DFT results

ScAu3 [Pmmn] by r²SCAN => interband ε2 (3 eV) 11, interband ε2 (5 eV) 9.1